Computed values

With GGA-PBEsol, we obtain for rhombohedral Cs₄MgAsP in #160 a transverse sound velocity v_t of the polycrystalline aggregate of 1.233 km/s, a Debye temperature from elastic constants of 115.2 K and a m_h* (harmonic average over directions) of 1.390 m0.
Calculations on the Bi_Sb defect in monoclinic B₅P₂AsSb₂ in #5 (1 out of 8) with r2SCAN meta-GGA yield a substitution energy of 1.10 eV.
With r2SCAN meta-GGA, we obtain for the Y_Au⁰ defect (site 2 of 2) in tetragonal YRhAu₂ in #119 (32-atom host supercell, chemical potentials taken from the elemental phases) a defect formation enthalpy ΔH_f of 0.31 eV.
Calculations on the Se_O defect (site 7 of 7) in triclinic Eu₂CoS₂Te₂O₁₄ in #2 (1 out of 28) with HISS (remark: doubtful) yield a calculated width of the largest electronic gap close to E_F of 1.927 eV.
Calculations on a thin (101̄0)-oriented layer of Ti₂Ge (≈12 Å thick, Ti → W substitution at the outermost Ti sites) with r2SCAN meta-GGA yield a N(E) within ~0.2 eV of E_F of 0.656 states/eV per atom.
Calculations on the (100) face of orthorhombic Cs₂SnBrI₃ in #71 (14.4 Å thick film) with r2SCAN meta-GGA yield a CBM depth below vacuum of 3.15 eV.
Calculations on a thin (101̄0)-oriented layer of TiPdIn (≈8 Å thick, In → Ga substitution at the outermost In sites) with TM yield a N(E) within ~0.2 eV of E_F of 0.925 states/eV per atom.
Calculations on the V_S⁰ defect (site 1 of 4) in trigonal Hf₃Zr₂S₈Te₂ in #164 (45 atoms per supercell) with optB88-vdW yield a N(E) within ~0.4 eV of E_F of 0.319 states/eV per atom.